Calculated properties

MgScCu in I4mm, No. 107 by HSE => formation enthalpy -0.1 eV atom⁻¹
BaSr₂Sb₂ in P3̄m1, No. 164 by MS2 (remark: doubtful: it includes the strain energy of another functional's geometry) => formation enthalpy -1.1 eV atom⁻¹